First-principles data

PBE+D3(BJ) gives Ga₃In₃S₂Se₄ [Cm] (ε_biax = -2.25% in the (001) plane, all other strains zero) an average nearest-neighbor distance ⟨d_NN⟩ of 2.491 Å, a shortest Se–neighbor distance in the first coordination shell of 2.476 Å and a maximum first-shell Se–neighbour separation r_max of 2.616 Å.

PBEsol predicts that TlCuAuLi [F-43m] (cell parameters taken from LiAuCuAl) has an average nearest-neighbor distance ⟨d_NN⟩ of 2.607 Å and an average Tl-site bond length (8 nearest neighbors) of 2.607 Å.

PBE predicts that MoHfN₂ [P-6m2] (ε_biax = +2% in the (0001) plane, all other strains zero) has an average nearest-neighbor distance ⟨d_NN⟩ of 2.232 Å, a shortest Hf–neighbor distance in the first coordination shell of 2.289 Å and a maximum first-shell Hf–neighbour separation r_max of 2.289 Å.

r²SCAN+D3(BJ) gives CdSn₅O₆ [Pm] (cell parameters taken from Sn₅ZnO₆) an average nearest-neighbor distance ⟨d_NN⟩ of 2.159 Å and an average Cd-site bond length (4 nearest neighbors) of 2.273 Å.

LDA gives cubic cesium thallium trichloride [Fm-3m] (+3% strain along [111], no Poisson relaxation) an average nearest-neighbor distance ⟨d_NN⟩ of 2.844 Å, a shortest Cs–neighbor distance in the first coordination shell of 3.728 Å and a maximum first-shell Cs–neighbour separation r_max of 4.083 Å.

PBEsol gives V3Ge [Pm-3n] (on the lattice of Cr3Ge) an average nearest-neighbor distance ⟨d_NN⟩ of 2.330 Å and an average V-site bond length (14 nearest neighbors) of 2.631 Å.

r2SCAN predicts that alpha-NaOH [Cmcm] (+4.5% biaxial strain in the (001) plane, other dimensions held) has an average nearest-neighbor distance ⟨d_NN⟩ of 1.404 Å and a maximum first-shell Na–neighbour separation r_max of 3.039 Å.

PBEsol predicts that LiBiO3 [R-3c] (on the lattice of LiNbO3) has an average nearest-neighbor distance ⟨d_NN⟩ of 1.825 Å and an average Bi-site bond length (6 nearest neighbors) of 2.048 Å.

r2SCAN predicts that AlPb2TaO6 [Pmm2] (on the lattice of ScPb2TaO6) has an average nearest-neighbor distance ⟨d_NN⟩ of 2.032 Å and an average Al-site bond length (6 nearest neighbors) of 2.068 Å.

PBE gives V₃Nb₂HfN₆ [P3m1] (+2% strain along [11-20], no Poisson relaxation) an average nearest-neighbor distance ⟨d_NN⟩ of 2.136 Å, a shortest Hf–neighbor distance in the first coordination shell of 2.220 Å and a maximum first-shell Hf–neighbour separation r_max of 2.250 Å.

PBEsol gives NiPdGe₂ [Pmn2₁] (+4.5% strain along [001], no Poisson relaxation) an average nearest-neighbor distance ⟨d_NN⟩ of 2.437 Å, a shortest Ni–neighbor distance in the first coordination shell of 2.451 Å and a maximum first-shell Ni–neighbour separation r_max of 2.971 Å.

PBE predicts that Ru₂SrBaO₆ [Imm2] (+4.5% [001]/[100] shear strain) has an average nearest-neighbor distance ⟨d_NN⟩ of 2.132 Å, a shortest O–neighbor distance in the first coordination shell of 1.982 Å and a maximum first-shell O–neighbour separation r_max of 2.061 Å.

PBE predicts that a two-dimensional crystal of SnZrSe₄ has an average nearest-neighbor distance ⟨d_NN⟩ of 2.712 Å, a thickness d from the bottommost to the topmost atom of 3.201 Å, a lattice constant a of 3.783 Å, a lattice constant b of 6.766 Å and an average Zr-site bond length (6 nearest neighbors) of 2.715 Å.

PBE gives AlGaNAs [P3m1] (+4.5% [0001]/[1-100] shear strain) an average nearest-neighbor distance ⟨d_NN⟩ of 2.074 Å, a shortest As–neighbor distance in the first coordination shell of 2.363 Å and a maximum first-shell As–neighbour separation r_max of 2.476 Å.

rev-vdW-DF2 predicts that a two-dimensional crystal of CdSnSeTe has an average nearest-neighbor distance ⟨d_NN⟩ of 2.883 Å, a thickness d from the bottommost to the topmost atom of 9.465 Å, a lattice constant a of 4.232 Å, a lattice constant b of 4.234 Å and an average Cd-site bond length (3 nearest neighbors) of 2.921 Å.

LDA predicts that In₂Ag₂SSe₃ [C2] (-2.25% strain along [100], no Poisson relaxation) has an average nearest-neighbor distance ⟨d_NN⟩ of 2.482 Å, a shortest S–neighbor distance in the first coordination shell of 2.419 Å and a maximum first-shell S–neighbour separation r_max of 2.467 Å.

PBEsol gives Ni₄SiGe₃ [Pm] (cell parameters taken from Pt₄SiGe₃) an average nearest-neighbor distance ⟨d_NN⟩ of 2.421 Å and an average Ni-site bond length (10 nearest neighbors) of 2.721 Å.

PBE gives CdAu₂Pt₂Ge [P-6m2] (cell parameters taken from Ni₂Au₂CdGe) an average nearest-neighbor distance ⟨d_NN⟩ of 2.619 Å and an average Pt-site bond length (11 nearest neighbors) of 2.780 Å.

PBEsol gives perovskite rubidium manganese trifluoride (ε_biax = -4.5% in the (001) plane, all other strains zero) an average nearest-neighbor distance ⟨d_NN⟩ of 2.203 Å, a shortest Mn–neighbor distance in the first coordination shell of 2.017 Å and a maximum first-shell Mn–neighbour separation r_max of 2.112 Å.

PBE gives defect chalcopyrite cadmium indium telluride [I-4] (cell parameters taken from CdGa₂Te₄) an average nearest-neighbor distance ⟨d_NN⟩ of 2.806 Å and an average In-site bond length (4 nearest neighbors) of 2.809 Å.

PBEsol gives Cu₂PI [R-3m] (cell parameters taken from Mn₂PI) an average nearest-neighbor distance ⟨d_NN⟩ of 2.489 Å and an average Cu-site bond length (3 nearest neighbors) of 2.366 Å.

PBE+D3(BJ) predicts that Al₃Ga₅Se₈ [P3m1] (+3.38% [1-100]/[0001] shear strain) has an average nearest-neighbor distance ⟨d_NN⟩ of 2.467 Å, a shortest Al–neighbor distance in the first coordination shell of 2.457 Å and a maximum first-shell Al–neighbour separation r_max of 2.494 Å.

PBEsol gives a two-dimensional crystal of cobalt thiophosphate an average nearest-neighbor distance ⟨d_NN⟩ of 2.154 Å, a thickness d from the bottommost to the topmost atom of 2.693 Å, a lattice constant a of 5.741 Å and an average Co-site bond length (6 nearest neighbors) of 2.266 Å.

PBE+D3(BJ) predicts that VSeTe [P3m1] (cell parameters taken from MoSeTe) has an average nearest-neighbor distance ⟨d_NN⟩ of 2.567 Å and an average V-site bond length (6 nearest neighbors) of 2.586 Å.

PBEsol predicts that Ni₉PtFe₂ [P4/mmm] (ε_biax = +4.5% in the (100) plane, all other strains zero) has an average nearest-neighbor distance ⟨d_NN⟩ of 2.514 Å, a shortest Ni–neighbor distance in the first coordination shell of 2.485 Å and a maximum first-shell Ni–neighbour separation r_max of 2.681 Å.

PBE gives BiCs [P2₁/c] (+6.75% [001]/[010] shear strain) an average nearest-neighbor distance ⟨d_NN⟩ of 3.485 Å, a shortest Bi–neighbor distance in the first coordination shell of 3.066 Å and a maximum first-shell Bi–neighbour separation r_max of 3.114 Å.

PBE gives stannic oxide [P4₂/mnm] (cell parameters taken from PbO₂) an average nearest-neighbor distance ⟨d_NN⟩ of 2.192 Å and an average Sn-site bond length (6 nearest neighbors) of 2.207 Å.

PBEsol predicts that Mo₄W₂TaTi [R-3m] (ε_biax = +1% in the (0001) plane, all other strains zero) has an average nearest-neighbor distance ⟨d_NN⟩ of 2.714 Å, a shortest Ta–neighbor distance in the first coordination shell of 2.736 Å and a maximum first-shell Ta–neighbour separation r_max of 2.754 Å.

LDA gives a two-dimensional crystal of TiSSe an average nearest-neighbor distance ⟨d_NN⟩ of 2.422 Å, a thickness d from the bottommost to the topmost atom of 2.967 Å, a lattice constant a of 3.372 Å and an average Ti-site bond length (6 nearest neighbors) of 2.450 Å.

PBE predicts that Ta₂SiGe₃ [Amm2] (cell parameters taken from W₂SiGe₃) has an average nearest-neighbor distance ⟨d_NN⟩ of 2.698 Å and an average Ta-site bond length (10 nearest neighbors) of 2.714 Å.

PBEsol gives CrTi5ZrN7 [I4mm] (+2.4% shear strain between [001] and [100]) an average nearest-neighbor distance ⟨d_NN⟩ of 2.054 Å, a shortest Ti–neighbor distance in the first coordination shell of 1.962 Å and a maximum first-shell Ti–neighbour separation r_max of 2.313 Å.

PBE+D3(BJ) predicts that InAlB2N4 [P3m1] (on the lattice of GaAlB2N4) has an average nearest-neighbor distance ⟨d_NN⟩ of 1.786 Å and an average In-site bond length (3 nearest neighbors) of 2.409 Å.